First-principles data

* AcO(NO3) [Pmmn]: r²SCANh calculated lowest direct bandgap 3.83 eV, ρ_calc 6.08 g/cm3, E_hull (compound itself excluded from the hull) -51 meV per atom
* BaMnCoSi2 [P4/nmm]: r2SCAN ρ_calc 5.06 g/cm3, atomisation energy per atom 4.23 eV atom⁻¹, Fermi-level density of states 0.446 per eV per atom